Computed values

formula, symmetry, theory, volume per atom [Å³ per atom]
Pd8In, I4/mmm, PET-OMAD-S (machine-learned potential), 15
Mo2As3, C2/m, r2SCAN, 17